According to hybrid DFT (HSE06), Sc2ZrIr9 (space group P4/mmm) has a density of states within about 0.4 eV of the Fermi level of 0.669 states/eV per atom.
According to SOGGA, a neutral N vacancy in Sr3FeN3 (space group P63/m) (28-atom cell) has a density of states within about 0.4 eV of the Fermi level of 0.358 states/eV per atom, a spin polarisation near the Fermi level of -3.78 %, a net spin moment of the cell of 0.190 μB and a largest spin moment on one atom of 2.310 μB.
At the hybrid DFT (HSE06) level, a neutral Ti vacancy in Ti2MoRh9 (space group P4/mmm) (48-atom cell) shows a density of states within about 0.4 eV of the Fermi level of 0.527 states/eV per atom.
At the DFT-PBEsol level, O substituting for P (site 3 of 5) in TaNb7P8 (space group Cmm2) (6.25% O) shows a density of states within about 0.4 eV of the Fermi level of 0.286 states/eV per atom.
At the hybrid DFT (HSE06) level, a phosphorus-for-nitrogen substitution (PN) (next to 3 Hf and 3 Nb) in Hf1 N2 Nb1 (space group P6̄m2, no. 187) (1 in 24) shows a density of states within about 0.4 eV of the Fermi level of 0.221 states/eV per atom.
At the r2SCAN+D3(BJ) level, a niobium-for-tantalum substitution (NbTa) in S2 Ta1 Te2 Zr1 (space group P3m1, no. 156) (1 in 4) shows a density of states within about 0.4 eV of the Fermi level of 0.461 states/eV per atom.
According to hybrid DFT (HSE06), a neutral Ni vacancy (site 5 of 6) in Pt2Ni6Ge3Si5 (space group Pm) (32-atom cell) has a density of states within about 0.4 eV of the Fermi level of 0.238 states/eV per atom.
According to HISS, BaPdCu5P2 (space group P4/mmm) has a density of states within about 0.4 eV of the Fermi level of 0.143 states/eV per atom.